First-principles data

- B₂AsP (P3m1): r2SCAN E_f -0.26 eV per atom
- (111) Ba₆RuSb₂ surface (Fm-3m): r2SCAN+rVV10 surface energy per unit area 0.39 J/m2
- Ca₅Y₄Ge₁₀ (Pm): r2SCAN incompressibility 62 GPa
- Co2Ni5Al (P4/mmm), pair: Co Ni: a learned potential minimum MLIP antisite pair formation energy (cells relaxed with the MLIP, not with DFT) 0.07 eV, ΔE of the lowest-energy other atomic arrangement vs. the reference crystal by machine-learning force field (minimal cells, or any cell if clearly more stable than the reference, MLFF-relaxed and not DFT-relaxed) 12 meV per atom
- (100) Ba₂HfZrN₄ surface (I-4): r2SCAN CH₄ adsorption energy ΔE_ads in the molecular state from r2SCAN -0.39 eV
- AgMg₆ScS₈ (Fm-3m): HSE06 magnetic moment 0.00 μ_B/atom
- ZnBe2N2 (P-3m1): QSGW with the vertex QP energy gap at the vertex-corrected QSGW level 5.50 eV, lowest direct QP bandgap (QSGW incl. vertex correction) 5.65 eV
- BaPdTe₂ (Cmcm): r2SCAN E_f -1.14 eV per atom